Calculated properties

CsGaP (Immm), Si substituting for P, 1 in 10 by DFT (r2SCAN) → lattice constant a 3.885 Å, b-axis length 9.574 Å, c lattice constant 10.77 Å, average distance from the dopant site to its 2 nearest neighbors 2.324 Å, ΔV_atom/V_atom 0.848 %
NaSrGaF₆ (P312, no. 149), O on the F site, 5.56% O by hybrid DFT (HSE06) → lattice constant a 5.512 Å, c lattice constant 5.093 Å, mean separation between the doped site and its nearest neighbour (NN) 1.924 Å, ΔV_atom/V_atom 0.838 %
antifluorite Rb₂O by hybrid DFT (HSE06) → lattice constant a 6.774 Å, crystallographic density Dx 3.995 g/cm3, mean distance to the closest neighbouring atom 2.933 Å, minimum distance between any two atoms 2.933 Å [experiment: a = 6.74 Å (fluorite, X-ray diffraction), density = 4 g/cm³ (cubic, 298 K)]
Sc₆NiGa₅ (Cmmm, no. 65) by DFT (r2SCAN) → lattice constant a 4.680 Å, b-axis length 14.02 Å, c lattice constant 6.650 Å, crystallographic density Dx 5.154 g/cm3, mean distance to the closest neighbouring atom 2.828 Å, minimum distance between any two atoms 2.804 Å
scheelite-type LuVO₄ (I4₁/a, no. 88), Dy on the Lu site, 25% Dy by DFT-PBEsol → lattice constant a 4.968 Å, c lattice constant 10.99 Å, average distance from the dopant site to its 8 nearest neighbors 2.341 Å, ΔV_atom/V_atom 1.033 %
Rh₃Co₄Ti (Pmm2, no. 25) by DFT-PBEsol → lattice constant a 2.664 Å, b-axis length 4.148 Å, c lattice constant 8.823 Å, crystallographic density Dx 10.09 g/cm3, mean distance to the closest neighbouring atom 2.519 Å, mean interatomic distance between cobalt and its 12 nearest neighbouring atoms 2.570 Å
MgCuP (P6₃/mmc, no. 194), Au on the Mg site, 1 in 24 by DFT (r2SCAN) → lattice constant a 3.896 Å, c lattice constant 7.076 Å, average distance from the dopant site to its 12 nearest neighbors 2.854 Å, ΔV_atom/V_atom 0.155 %
LaCrF₆ (Fm-3m, no. 225), O on the F site, 1 in 24 by DFT-PBEsol → lattice constant a 8.407 Å, mean separation between the doped site and its nearest neighbour (NN) 1.665 Å, ΔV_atom/V_atom -0.520 %